Formula & Space group & System & Functional & Energy of substitution [eV] \\
\hline
Ag2GeRb2S4 & C2/c & Cd on the Ag site (CdAg) (site 1 of 2), 1 in 8 & DFT-PBEsol & 0.5 \\
Al5MoTi2 & P4/mmm & Nb on the Ti site (NbTi) (site 2 of 2), 1 in 8 & DFT-PBEsol & 0.3 \\